Computed values

GGA-PBE predicts that hexagonal LuNi3Ge2 [#191] has a ΔH_f of -0.51 eV/atom.
r²SCAN predicts that orthorhombic TmCuS2 [#62] has a ΔH_f of -1.61 eV/atom.
r²SCAN predicts that tetragonal Ca2IrH5 [#107] has a ΔH_f of -0.72 eV/atom.
r²SCAN predicts that tetragonal TaFe4As2 [#136] has a ΔH_f of -0.03 eV/atom.
r²SCAN predicts that trigonal NbIn8S [#164] has a ΔH_f of -0.18 eV/atom.
r2SCAN+U predicts that triclinic MnTcO4 [#2] has a ΔH_f of -1.82 eV/atom.
r²SCAN gives monoclinic CoRh2Se4 [#12] a ΔH_f of -0.44 eV/atom.
r²SCAN gives tetragonal K4OCl2 [#139] a ΔH_f of -1.75 eV/atom.
GGA-PBE predicts that hexagonal HfIr3B2 [#191] has a ΔH_f of -0.54 eV/atom.
r2SCAN+rVV10 predicts that tetragonal thallous bromide [#137] has a ΔH_f of -0.92 eV/atom. In experiments on TlBr (Pm-3m), the formation enthalpy is -173.2 kJ/mol (298.15 K).
GGA-PBE gives orthorhombic LaPdCd4 [#63] a ΔH_f of -0.38 eV/atom.
r2SCAN+U predicts that tetragonal uranyl dichloride [#98] has a ΔH_f of -2.46 eV/atom. When UO2Cl2 (Pnma) is measured, the formation enthalpy is -1246.4 kJ/mol (powder, 298.15 K, solution calorimetry).